F6Hg2InNb [P3, No. 143] was studied in r2SCAN+rVV10, for the best-conducting or the mean polarisation, where its photon energy at which the imaginary part of the interband dielectric function reaches 1 (highest-conductivity polarization or polarization average) equals 0.58 eV and its first plasmon energy Ep (best-conducting or mean polarisation) equals 4.65 eV. Within r2SCAN+rVV10, for the best-conducting or the mean polarisation, ClHY [R-3m, No. 166] is found to have a photon energy at which the imaginary part of the interband dielectric function reaches 1 (highest-conductivity polarization or polarization average) of 0.35 eV and a first plasmon energy Ep (best-conducting or mean polarisation) of 3.61 eV. Within r2SCAN, for the best-conducting or the mean polarisation, B4HfMg [P6/mmm, No. 191] is found to have a photon energy at which the imaginary part of the interband dielectric function reaches 1 (highest-conductivity polarization or polarization average) of 0.81 eV.